Computed values

SnPd7Te8 (P3m1), close pair; r²SCAN; d_min(Sn–Sn) 3.318 Å
Hf4W2Al5Sn (C2), intermediate defect pair; r²SCAN; d_min(Sn–Sn) 4.568 Å
Sn2Bi10Se9O12 (P1), pair in the close arrangement; r²SCAN; d_min(Sn–Sn) 3.603 Å
Mg25Sn2Te27 (R3m), far pair; HSE06; d_min(Sn–Sn) 7.980 Å
Ir4SnP11 (P1), intermediate defect pair; r²SCAN; d_min(Sn–Sn) 3.191 Å
Ag8Al7Sn (R-3m), intermediate defect pair; r²SCAN; d_min(Sn–Sn) 4.065 Å
Ti17Sn (Cmme), far pair; r²SCAN; d_min(Sn–Sn) 5.390 Å